When a substitutional Sn impurity at the Ga site in Th2GaH4 (space group I4/mcm) (1 out of 6) is calculated with PBEsol (remark: doubtful: the average over energy may be far from the value at the Fermi level itself, and can even change the other way), the density of states within about 0.4 eV of the Fermi energy is 0.285 states/eV per atom.
We ran r2SCAN on a neutral missing Ti atom in ZrTi2O (space group Cmmm) (32-atom host supercell) and found that its density of states within about 0.4 eV of the Fermi energy is 0.671 states/eV per atom.
We ran r2SCAN on a substitutional O impurity at the C site in Nb2CP MAX phase (1 out of 8) and found that its density of states within about 0.4 eV of the Fermi energy is 0.390 states/eV per atom.
We ran PBE on a neutral missing Au atom in AuGaO2 (space group P6_3/mmc) (32-atom host supercell) (remark: doubtful) and found that its density of states within about 0.4 eV of the Fermi energy is 0.143 states/eV per atom.
When Zr2BC2 (space group Fmmm) is calculated with r2SCAN, the density of states within about 0.4 eV of the Fermi energy is 0.312 states/eV per atom.
When a substitutional Ga impurity at the Ge site in WMoGeSi3 (space group Cm) (with 25% gallium) is calculated with r2SCAN, the density of states within about 0.4 eV of the Fermi energy is 0.207 states/eV per atom.
When LaMn2Ge (space group R-3m) is calculated with LDA, the density of states within about 0.4 eV of the Fermi energy is 0.923 states/eV per atom.
When Nb (space group I4/mmm) (under +1.5% of biaxial strain in the (001) plane) is calculated with PBEsol (remark: doubtful), the density of states within about 0.4 eV of the Fermi energy is 1.339 states/eV per atom.